Calculated properties

## OH-covered SiO2 (101) surface (α-cristobalite model) with 4.9 (Si-O)3Si-OH groups per nm², etch step (*O)3Si(OH) + HF(g) + NH3(g) → (*O)3SiF + H2O(g) + NH3(g) (HF replacing OH, with NH3 as the proton's relay), 1.63 nm² surface cell
ωB97M-V//r2SCAN+rVV10 with a CCSD(T) cluster correction results
remark: not checked against measurements; a proton is already shared or passed in the adsorbed state; other bonds change too
co-adsorption energy of both molecules before reaction (negative if bound): -1.47 eV

## amorphous Si3N4 with NH2 and NH surface densities of 4.3 and 4.3 nm⁻², etch step (*N)2(*NH)Si(NH2) + HF(g) + HF(g) → (*N)2SiF(NH2)···*NH2 + HF(g) (HF adding across the Si-N back bond (to *NH), with a second HF as the proton's relay), Si site (starting bonds N 1.71, N 1.71, N 1.81, N 1.85 Å), cell area 1.16 nm²
rev-vdW-DF2//r2SCAN+rVV10 results
remark: not checked against measurements; a proton is already shared or passed in the adsorbed state; one patch of a glass that a learned potential made; one site of one small amorphous model; the surface is metastable, as it has a lower form
co-adsorption energy of both molecules before reaction (negative if bound): -1.84 eV